First-principles data

We ran B3LYP on Sr2SnSe5 (P21212) and found that its theoretical minimum vertical gap between the valence and conduction bands is 2.18 eV.